- β-silicon carbide, platinum atom occupying a silicon lattice site (Pt_Si), lowest-energy structure taken separately for each charge: r2SCAN (remark: the spin is unsure; not checked against measurements) one third of the trace of the isotropic elastic dipole tensor, Tr(P)/3, in the -1 charge state with the Fermi energy at the valence-band edge (positive if the defect expands the lattice) 10.7 eV
- β-Si3N4(0001) with surface densities of 6.0 nm⁻² for NH2 and 6.0 nm⁻² for NH, band of the antisymmetric Si-N stretch of NH bonded to two Si (one mode per cell) at the reacting site after the step N-H* + SiHCl3 → N-SiHCl2* + HCl, 1.5 nm² supercell: r2SCAN+rVV10 (remark: the product may have lower forms) average bond length for the stretching mode 1.688 Å, Cartesian harmonic force constant k coupling the two atoms along their bond 23.9 eV/Å²
- wurtzite GaN in P63mc, S on N's site next to interstitial F, charge 0, Cs symmetry, local vibrational mode: the 2nd highest of 7, mostly of atoms other than the defect's F: r2SCAN (remark: may lie within the host's longitudinal optical band) ω_harm 780 cm-1
- wurtzite zinc(II) oxide, copper–sulfur defect pair (Cu_Zn–S_O), charge 0, spin 1/2, about Cs symmetry, nucleus: O with 4 Zn at 1.96 to 1.98 Å, 5.33 Å from the atom with the most spin, mean of 2 alike: HSE06 a_iso(¹⁷O) -2.75 MHz, ¹⁷O anisotropic HFCC A_aniso (A∥ = A_iso + 2A_aniso) -0.69 MHz, ¹⁷O C_Q 0.73 MHz, EFG asymmetry parameter η 0.75, spin-up minus spin-down electron count in the atom's Voronoi cell 0.004 electrons, PAW-sphere p spin population of the atom 0.003 electrons
- silicon (100) surface in the 2×1 reconstruction with one fluorine atom bonded to each dimer atom, C atom (in C2H6N; bonded to 3 H and N; one of 2 alike) of reacted ZrCp(NMe2)3 (split into C9H17FN2Zr (with F from the slab, on F) and C2H6N (on Si)), at a coverage of 0.85/nm²: r2SCAN on r2SCAN+rVV10 geometries (remark: other products may be lower) C Bader charge (ground state) 0.36 e, Bader charge of C with the core hole (hole charge included) -0.78 e, Bader electrons gained by the adsorbate upon core-hole creation (overestimates the charge transfer) 0.16, spread of the C 1s initial-state shifts across like atoms (highest minus lowest) 0.33 eV
- CH3CHOH on (CH3)3CN-precovered Mo(110) (2.9 (CH3)3CN/nm²), 1.75 nm² surface supercell: r2SCAN+rVV10//rev-vdW-DF2 (remark: the same calculation in rev-vdW-DF2 missed its lab check on clean surfaces; the clean surface's cell may differ in width) change in adsorption energy relative to the clean surface (positive = weaker binding) 0.34 eV
- OH-terminated SiO2(101) (α-cristobalite, single silanols, 4.9 OH nm⁻²), etch step (*O)SiF3 + H2O(g) + H2O(g) → *OH + H2O(g) + SiF3(OH)(g) (H2O breaking the last Si-O back bond, with a second H2O as the proton's relay; once the site has reacted with 2 HF), 1.63 nm² supercell: HSE06-D3(BJ)//r2SCAN+rVV10 calculated electronic band gap of the thin slab prior to the step, with surface states included 7.73 eV, highest occupied orbital energy of the initial slab on the absolute vacuum scale -9.20 eV, vacuum-referenced lowest unoccupied eigenvalue of the slab prior to the step -1.47 eV, calculated thin-slab band gap including surface states after the reaction step and removal of any gaseous product 7.70 eV, E_HOMO − E_vac of the slab (after the step, any gaseous product desorbed) -9.10 eV, vacuum-aligned lowest unoccupied level of the product slab, free of gaseous products -1.39 eV
- interstitial H near the interface of HfO2 on GaAs(110), 1.7 Å into the amorphous HfO2 from interface 2, the lower (110) face of GaAs against HfO2, bonded to 1 O at charge +1, bonded to 1 Ga + 1 Hf at charge -1: HSE06 (remark: one site in one model; a metastable level; the H stays a proton, with its electrons on the stack's own atoms; its depth differs with its charge; this method missed its lab check) defect transition level (0/-1) above E_V of GaAs 0.22 eV, (0/-1) charge transition level below the CBM of GaAs 1.03 eV, (0/-1) charge transition level above the a-HfO2 VBM 3.34 eV, E_c − E(0/-1), amorphous HfO2 2.21 eV
- amorphous In-Ga-Zn oxide (In:Ga:Zn = 1:1:2), O atom (bonded to 2 In and 2 Zn; 3.35 Å from the defect) at interstitial H (charge +1; as a hydroxyl; nearest metals Zn at 2.4 Å, Zn at 2.6 Å, Ga at 2.6 Å, In at 2.8 Å and Ga at 2.8 Å): r2SCAN (remark: such values missed their lab check; a learned potential made the glass) C_Q(¹⁷O) 2.06 MHz, EFG asymmetry parameter η 0.85
- amorphous Ga-Zn oxide (Ga:Zn = 2:1), O atom (bonded to 2 Ga and 1 Zn; 3.52 Å from the defect) at an O vacancy (charge +2; the missing O was bonded to 3 Ga; nearest metals Ga at 2.7 Å, Ga at 2.7 Å, Ga at 3.3 Å, Zn at 3.3 Å and Ga at 3.3 Å): LAK on r2SCAN geometries (remark: such values missed their lab check; a learned potential made the glass) C_Q(¹⁷O) 4.66 MHz
- monoclinic zirconium dioxide in P21/c, platinum atom occupying a zirconium lattice site (Pt_Zr), charge +2, spin 1, about C1 symmetry, nucleus: O with 1 Pt at 1.93 Å and 2 Zr at 2.12 to 2.20 Å, 2.66 Å from the atom with the most spin: HSE06 (remark: a lower, rearranged state exists) oxygen-17 hyperfine interaction tensor eigenvalue closest to zero 4.08 MHz, ¹⁷O A-tensor eigenvalue of intermediate magnitude 5.25 MHz, ¹⁷O principal hyperfine coupling constant (largest in magnitude) -23.1 MHz, A_iso^core(¹⁷O) 7.44 MHz
- formation of Ti(GeH2Cl)Cl3 from TiCl4 and GeH2 via gas-phase insertion: CCSD(T)//ωB97X-D3(BJ) (remark: the same calculation in ωB97M-V missed its lab check on transition metals' reaction enthalpies; the bond is only partly broken in the product) enthalpy change from reactants to products at 298 K -95.0 kJ mol⁻¹
- amorphous Al2O3 on amorphous InGaZn4O7, Zn atom (bonded to 3 O at 1.91 to 1.97 Å and 1 F at 2.07 Å; bonded to the added F; 1.5 Å into the amorphous InGaZn4O7 from the interface) at an O vacancy with added F (charge +1; 0.3 Å into the amorphous Al2O3 from the interface) in a stack: r2SCAN ΔSCF on HSE06 geometries (remark: atoms' shifts narrowly missed their lab check; one small model of the interface) Zn 2p BE shift vs. the same atom without the defect 0.51 eV
- the reaction Ru(cymene)(chd)* → Ru(cymene)* + chd* on Ru(0001) precovered with 5.0 O per nm², 1.59 nm² cell, chd: 1,3-cyclohexadiene, cymene: p-cymene: harmonic transition-state theory on optB88-vdW//rev-vdW-DF2 (remark: the same calculation in rev-vdW-DF2 missed its lab check on clean surfaces' barriers; the barrier may be too high, as the path starts above the reactants' lowest state; the path may rise further; only an estimate, as no saddle converged; may be too fast, as any rise to the separated fragments isn't counted) log10 of the rate constant of the forward reaction in s⁻¹ at 200 °C -2.0, log10 of the rate constant of the forward reaction in s⁻¹ at 300 °C 0.6, log10 of the rate constant of the forward reaction in s⁻¹ at 400 °C 2.5
- MgO (magnesia) in Fm-3m, cobalt atom occupying a magnesium lattice site (Co_Mg), net magnetization 2 μB (q = +1), 3 μB (q = 0), metastable geometry for q = +1: HSE06 (remark: a lower electronic state was found; from an extrapolated curve; such barriers missed their lab check, and real ones can be far lower) hole capture barrier E_b (classical, CCD, initial charge state q = 0) 0.00 eV
- Ir(CH2CHCH2)(CH2CHCH)(ads) → Ir(CH2CHCH2)(ads) + CH2CHCH(ads) on Ir(100): RPBE//rev-vdW-DF2 (remark: this method puts whole depositions too far uphill) Δ_rE for separately adsorbed species 0.05 eV
- aqueous Si(SiH3)3–Cl + H2O reaction (Si–Cl cleavage, cluster model of Si following a halogen etch), 1 extra explicit H2O, pure water, direct path, no adduct: LC-ωPBE-D3(BJ)/SMD//B3LYP-D4 (remark: this method missed its lab check; rough, as its top isn't a saddle; a lower path may exist) Δ‡G at 25 °C (greatest increase from the reactants or any preceding local minimum) 89.8 kJ mol⁻¹, decadic logarithm of the Eyring–Polanyi rate per bond in s⁻¹ at 25 °C in neat water -2.9
- rutile titania, iron atom occupying a titanium lattice site (Fe_Ti): r2SCAN with HSE06 band edges (remark: a further charge may be stable; this method missed its lab check) lowest thermodynamically stable charge state -2 e
- Pt2Al3 in P-3m1, isolated 1.9 nm thick (10-10) slab, atomic layers: 16, termination: Al on both faces: r2SCAN (remark: not checked against measurements) E − E_bulk per atom (0 K, μ of excess atoms set to that of metallic Al) 0.144 eV atom⁻¹, E_excess/A_nominal at 0 K (surplus atoms vs. metallic Al) 1.37 J/m2
- polar orthorhombic (Pca21) Hf0.5Zr0.5O2 with Sr on 3.12% of the cation sites and compensating vacancies on 1.56% of the O sites, (111) film at +1% biaxial strain, one quasi-random Zr16Hf15SrO63 cell, uniform polarization reversal with the polar and spacer layers swapping roles: LDA (remark: not checked against measurements) ferroelectric switching barrier 49.0 meV per formula unit, relative energy of the reversed state (initial state = 0, dopants not redistributed) 17.3 meV per formula unit, half the switched polarization along c 50.2 μC/cm²
- polar o-Hf0.5Zr0.5O2 with 6.25% of the cations replaced by Er and 1.56% of the O sites left vacant as compensation, (001) layer under equibiaxial strain of 0%, one Hf15Zr15Er2O63 special quasi-random cell, domain-wall-free switching with interchange of spacer and polar sublayers: PBEsol (remark: not checked against measurements) ferroelectric switching barrier 47.8 meV per formula unit, relative energy of the reversed state (initial state = 0, dopants not redistributed) 16.3 meV per formula unit, half the switched polarization along c 49.3 μC/cm²
- A-lanthana, fluorine–vacancy defect pair (F_O–Vac_O), charge -3, spin 1, on the O site with 6 La at a mean 2.73 Å and the O site with 4 La at a mean 2.39 Å, about C1 symmetry, nucleus: O with 4 La at 2.30 to 2.46 Å, 2.43 Å from the atom with the most spin: HSE06 (remark: the ground state is unsure) a_iso(¹⁷O) -1.59 MHz, ¹⁷O anisotropic HFCC A_aniso (A∥ = A_iso + 2A_aniso) 1.47 MHz, ¹⁷O C_Q -1.21 MHz, EFG asymmetry parameter η 0.88, spin-up minus spin-down electron count in the atom's Voronoi cell 0.118 electrons, PAW-sphere p spin population of the atom 0.022 electrons
- zircon-type hafnium orthosilicate, niobium atom occupying a silicon lattice site (Nb_Si): DD-RSH-CAM (remark: a further charge may be stable; this method missed its lab check) max. stable charge state q 1 e
- an extra Ni atom in amorphous HfAl2O5, charge +2, Fermi level at mid-gap, mean over cells' lowest sites: HSE06 on r2SCAN geometries (remark: not checked against measurements; a learned potential made the glass; the glass settled further in some cells) solution energy relative to an isolated Ni atom -3.58 eV
- one F atom on freestanding graphene with a 21.8° 5-7 tilt boundary: r2SCAN+rVV10 (remark: bonds of the sheet break open; the atom probably desorbs more easily than it passes) ZPE correction to the sheet-crossing activation energy from the adsorbed state 0.03 eV
- aminated monoclinic HfO2(001), with 3.8 bridging NH2 and 3.8 bridging OH per nm², loss peak (mostly the antisymmetric N-H stretch of NH2 bonded to two Hf) in the infrared difference spectrum (after less before, reacting groups only, field normal to the surface, 20 cm-1 line width) of the step N-H* + MoO2Cl2 → N-MoO2Cl* + HCl, 1.1 nm² cell: r2SCAN+rVV10 (remark: not checked against measurements; the product may have lower forms) integrated IR intensity of a single line as high as the loss peak, per cell 2.5 km/mol
- cubic gallium(III) arsenide, interstitial zinc atom (Zn_i), q = +1, 1 unpaired spin, without phonon-carrier scattering: HSE06 (partly with r2SCAN force constants) + T-matrix and Boltzmann transport (remark: the same calculation in r2SCAN missed its lab check on dopants that give free carriers; the defect's scattering is probably a little low; leaves out scattering by the defect's spin or reorientation; from a small supercell, whose images affect the defect strongly) phononic thermal conductivity at 300 K with 1 × 10¹⁷ defects per cubic centimeter 46.1 W/(m·K), lattice thermal conductivity at 300 K for a defect concentration of 1 × 10¹⁸ cm⁻³ 45.6 W/(m·K), phonon thermal conductivity at 300 K and a defect density of 1 × 10¹⁹ cm⁻³ 41.7 W/(m·K), κ_ph (T = 300 K, N_def = 1 × 10²⁰ cm⁻³) 27.3 W/(m·K), lattice thermal conductivity κ_L (300 K, 1e21 defects/cm³) 11.7 W/(m·K)
- Ge–Ge bond-breaking reaction of N(CH3)4⁺/OH⁻ with Ge(GeH3)3-GeH3, a cluster model for germanium, in water, extra explicit H2O: 3, etchant: 1 mol/L, preassociated, pathway: direct, no adduct: r2SCAN-D4/SMD//B3LYP-D4 (remark: this method missed its lab check; ωB97M-V's barriers for Ge and SiGe are far above those from measured etch rates) Δ‡G at 25 °C (greatest increase from the reactants or any preceding local minimum) 105.3 kJ mol⁻¹, log10 of the reaction rate per bond in 1/s from the Eyring equation at 25 °C with the preassociated etchant complex at 1 M -5.7
- indium- and yttrium-codoped wurtzite AlN, with 16.7% and 16.7% of cation sites occupied, respectively, zero stress, one Al32In8Y8N48 SQS supercell, coherent switching path through the planar layered-hexagonal structure: PBEsol (remark: the same calculation in r2SCAN+rVV10 missed its lab check; real films switch at far lower fields) theoretical intrinsic coercivity from the steepest slope of the polarization-reversal path, forward 24.3 MV/cm, homogeneous-switching coercive field from the path's steepest slope, backward 24.8 MV/cm
- clean (001) facet of m-WO3, etch step CF4(g) → CF3 (on 1 O) + F (on 1 W) (CF4 breaking its C-F bond), surface unit cell of 1.08 nm²: transition-state theory on rev-vdW-DF2//r2SCAN+rVV10 (remark: not checked against measurements; a lower path may exist) log10 of the reaction rate per free site (s⁻¹) from the gas at 1 Torr and 25 °C -37.1, log10 of the reaction rate per free site (s⁻¹) from the gas at 1 Torr and 250 °C -20.4, log10 of the reaction rate per free site (s⁻¹) from the gas at 1 Torr and 600 °C -11.3, log10 of the rate constant (s⁻¹) from the adsorbed state at 25 °C -30.1, log10 of the rate constant (s⁻¹) from the adsorbed state at 250 °C -12.1
- substitutionally Sb-doped Zn2SnO4 (P4122) (12.5% of Zn sites, 3.1×10²¹ cm⁻³), neutral dopants periodically arranged on sites of symmetry 2 with 4-fold oxygen coordination, undoped lattice constants from r2SCAN, SOC omitted: LAK on r2SCAN geometries (remark: not checked against measurements; its carriers are neither clearly free nor bound; the conduction band edge is ill-defined) energy of the lowest split conduction-band-edge level in the doped crystal relative to the undoped edge -2.060 eV, unfolded spectral weight of the lowest component of the split conduction band minimum 39 %, conduction band edge shift ΔE_c on doping (second-lowest split level) 0.741 eV, CB-edge spectral weight in the 2nd-lowest split level 52 %
- hydrogen at an interstitial site near the junction of orthorhombic-phase HfO2(100) and amorphous Al2O3, host a-Al2O3, depth from interface 1: 3.6 Å, bonded neighbors: 1 O at q = +1, 2 Al at q = -1: r2SCAN (remark: one site in one model; a metastable level in HSE06; includes a wider rearrangement of the stack; the same calculation in HSE06 missed its lab check) trap level E_t(+1/0) referenced to E_V of orthorhombic HfO2 4.63 eV